Computed values

| formula | symmetry | functional | remark | hole mass (harmonic mean over directions) [m_e] |
|---|---|---|---|---|
| Sr2TaNbN2O4 | I4, no. 79 | MS-B86bl | doubtful | 0.592 |